Computed values

At the DFT-PBEsol level, Zn at the grain boundary of a Σ3 (112)[11̄0] symmetric tilt bicrystal of fcc Ir (1.38 solute atoms per nm²) (remark: the same calculation in r2SCAN missed its lab check) shows a minimum segregation energy over all sites, relative to the most stable bulk Ir site (negative if bound) of -0.15 eV.